Calculated properties

Task: estimate the DFT (r2SCAN) result for the point defect V_Mg⁰ in intermetallic MgScIr₄Ga₂ in #123 (pure-element reservoirs, 32-atom supercell).
Answer: defect formation energy 2.90 eV

Task: estimate the DFT (r2SCAN) result for Tl₃AsSe₂S in #8.
Answer: hole mass (harmonic mean over directions) 0.443 m_e and energy of mixing from Tl3AsSe3 and Tl3AsS3 in the R3m structure 1.817 meV/atom

Q: What does DFT (r2SCAN) give for BaBe2N2 in I4/mcm?
A: The volume is 13.4 Å³ per atom.

Task: estimate the r²SCAN+D3(BJ) result for the intermetallic RhPt₂Zn (112̄0) surface in #166 (d_slab = 9.6 Å).
Answer: net moment 0.36 μB per atom

Task: estimate the DFT (PBEsol) result for stannite-type Cu₂CdGeTe₄.
Answer: lattice constant a 6.141 Å and lattice constant c 11.89 Å
In experiments on it, a = 6.121, c = 11.913 Å (stannite, 300 K).

Task: estimate the DFT (r2SCAN) result for the point defect In_Ga in intermetallic GaAl₅ in #164 (site fraction 1/4).
Answer: substitution energy 0.54 eV

Task: estimate the DFT (PBEsol) result for the (010) surface of MgCu2SiSe3Te in Cm (12.2 Å film).
Answer: surface energy 0.55 J/m²

Q: What does DFT (PBEsol) give for the RbICl (100) surface in #2 (d_slab = 9.1 Å)?
A: The surface energy is 0.16 J/m².

Q: What does optB88-vdW give for the point defect Sb_Bi in intermetallic Ga₃Bi in #99 (site fraction 1/8)?
A: The density of states within about 0.4 eV of the Fermi level is 0.469 states/eV per atom.

Q: What does hybrid DFT (HSE06) give for the point defect V_Tl⁰ (site 2 of 2) in strontium thallium tin chloride (SrTl₂SnCl₆) in #146 (pure-element reservoirs, 30-atom supercell)?
A: The defect formation energy is 2.07 eV.

Q: What does GAM give for lanthanum palladium tin germanide (La₃PdSn₃Ge₂) in #157?
A: The density of states within about 0.4 eV of the Fermi level is 0.715 states/eV per atom.

Q: What does DFT (r2SCAN) give for the point defect V_Cu⁰ (site 1 of 3) in copper germanide (Cu₅Ge) in #12 (36-atom simulation cell)?
A: The density of states within about 0.4 eV of the Fermi level is 0.298 states/eV per atom.

Task: estimate the DFT (r2SCAN) result for ordered BaAl₀.₇₅In₀.₂₅SnH in #156.
Answer: energy of formation -0.61 eV per atom

Task: estimate the hybrid DFT (HSE06) result for the intermetallic Zr₂CoGa (110) surface in #11 (d_slab = 9.1 Å).
Answer: work function 4.57 eV

Task: estimate the DFT (r2SCAN) result for the intermetallic TaRuCo (101̄0) surface in #194 (d_slab = 7.3 Å).
Answer: surface energy 2.58 J/m²

Q: What does DFT (r2SCAN) give for hafnium tantalum carbide (HfTa₄C₄) in #87?
A: The volume is 12.5 Å³ per atom.

Task: estimate the r²SCAN-L result for intermetallic CaPdNiAl₅ in #44.
Answer: density of states within about 0.4 eV of the Fermi level 0.348 states/eV per atom

Q: What does PET-MAD-S 1.6 (machine-learned potential) give for Ag₃Hg₂In₃Te₆Se₂ in #1?
A: The volume is 32.8 Å³ per atom.

Q: What does vdW-DF-cx give for the point defect V_In⁰ (site 3 of 5) in ordered In₀.₆₂₅Ga₀.₃₇₅P in #8 (pure-element reservoirs, 32-atom supercell) (remark: doubtful: it includes the strain energy of another functional's geometry)?
A: The defect formation energy is 3.69 eV.

Task: estimate the DFT (PBEsol) result for the intermetallic La₂Fe₃ (101̄0) surface in #164 (d_slab = 3.5 Å).
Answer: net moment 1.02 μB per atom

Q: What does DFT (r2SCAN) give for the (10-11) surface of U2PN2 in P-3m1 (8.7 Å film)?
A: The work function is 1.88 eV.

Task: estimate the PBEsol+D3(BJ) result for Ga4Al4N7P in Cm.
Answer: calculated gap between filled and empty levels 0.000 eV

Task: estimate the DFT (PBEsol) result for Hf₅CN₄ in #139.
Answer: density of states within about 0.2 eV of the Fermi level 0.270 states/eV per atom, shear modulus (Hill average) 179.0 GPa, Young's modulus (Hill average) 442.0 GPa, elastic constant C11 505.4 GPa, elastic constant C12 216.2 GPa and elastic constant C13 113.9 GPa

Q: What does hybrid DFT (HSE06) give for MnIr3 in P-6m2?
A: The calculated band gap is 0.00 eV.

Q: What does HSEsol give for Cs4RuO4 in I4/m (remark: not the ground state)?
A: The largest spin moment on one atom is 1.166 μB.

Task: estimate the PET-OMAD-S (machine-learned potential) result for intermetallic Mg₅In₂Ga in #139.
Answer: elastic constant C44 19.64 GPa, Poisson's ratio (Hill average) 0.310, longitudinal speed of sound in a polycrystal 4.004 km/s, transverse speed of sound in a polycrystal 2.101 km/s and elastic Debye temperature 252.4 K

Task: estimate the DFT (PBEsol) result for a neutral C vacancy in Zr3CN in R3m (35-atom cell, from the pure elements).
Answer: defect formation energy 2.38 eV

Q: What does r²SCAN+rVV10 give for the point defect Pb_Ge (site 1 of 2) in Ge₃Te₄ in #166 (site fraction 1/12)?
A: The substitution energy is -0.22 eV.

Q: What does hybrid DFT (HSE06) give for the point defect Cl_O (site 1 of 6) in CdHg₂SeO₆ in #2 (site fraction 1/24)?
A: The substitution energy is 1.84 eV.

Task: estimate the DFT (PBEsol) result for the point defect Ru_Cu in infinite-layer CaCuO₂ (site fraction 1/8) (remark: doubtful: differences from other cells or methods may come from unequal k-meshes, smearings or other settings).
Answer: largest spin moment on one atom 1.615 μB

Task: estimate the optB88-vdW result for the (11-20) surface of HfTi3As2P2 in P3m1 (8.9 Å film).
Answer: work function 4.34 eV

Q: What does DFT (PBEsol) give for a (112̄0)-oriented film of lithium cerium copper phosphide (LiCeCu₂P₂) (around 8 angstroms thick, outermost cerium swapped out for lutetium) (remark: doubtful)?
A: The density of states within about 0.2 eV of the Fermi level is 0.766 states/eV per atom.